Computed values

[InBr(H$_{2}$O)$_{5}$]2+ in water, octahedral, singlet | B3LYP-D4/C-PCM with 12 explicit outer waters | mean bond length from In to Br 2.603 Å | mean bond length from In to water 2.225 Å | number of hydrogen bonds donated to the outer waters 10 | number of hydrogen bonds accepted from the outer waters 3